Calculated properties

Q: What does HSEsol give for Cs5AsS4Cl2 [Amm2, No. 38]?
A: The formation energy is -1.3 eV/atom.

Task: estimate the r²SCAN result for LaIrO4 [P21/c].
Answer: formation energy -2.0 eV/atom

Q: What does r²SCAN+rVV10 give for Ga2Te3 (gallium(III) telluride) [R-3c, No. 167]?
A: The formation energy is -0.2 eV/atom.
Experiment gives Ga2Te3 (F-43m) a formation enthalpy of -193 kJ/mol (298 K, calorimetry).

Q: What does r²SCAN give for ScBi3S6 [P21/m, No. 11] (no spin)?
A: The formation energy is -0.8 eV/atom.